| compound | system | method | ¹¹B nuclear quadrupole coupling eQV_zz/h [MHz] | Voronoi atomic spin population ρ [electrons] |
|---|---|---|---|---|
| hexagonal BN | B_N–V_N complex, at the measured lattice, charge 0, spin 1/2, about Cs symmetry, nucleus: B with 2 N at 1.43 to 1.46 Å, 3.56 Å from the atom with the most spin | r2SCAN on HSE06 geometries | 3.61 | 0.020 |